First-principles data

Within r2SCAN meta-GGA, Al32F (space group P-43m) (no spin) is found to have an energy of formation of -0.07 eV per atom.
Within r2SCAN+rVV10, NiAs-type VP (space group P63/mmc) is found to have a shear modulus of 113 GPa and a Young's modulus of 261 GPa.
Within r2SCAN meta-GGA, Ga3Ti2Zr3 (space group P63/mcm) is found to have an energy of formation of -0.59 eV per atom.
SSb2Te2 (space group Pnma) was studied in r2SCAN+rVV10, where its energy of formation equals -0.15 eV per atom.
Sb3Te6Y (space group P21/m) was studied in r2SCAN+rVV10, where its density equals 6.05 g/cm³, its energy above competing phases equals 37 meV/atom and its cohesive energy equals 3.24 eV/atom.
Zr3AlC2 MAX phase (space group P63/mmc) was studied in DFT (PBEsol), where its volume equals 15.6 Å³ per atom.
The (100) facet of Cd2GeP4Sn (space group I-4) was studied in r2SCAN meta-GGA, where its surface energy equals 0.80 J/m².
Within r2SCAN+rVV10, the (021) facet of C3S2 (space group Cmce) is found to have a surface energy of 0.14 J/m².